In2Ga2Al3Sb7 (space group Imm2), neutral Sb-on-In antisite, 28-atom cell, from the pure elements
functional: PBEsol
formation energy: 1.40 eV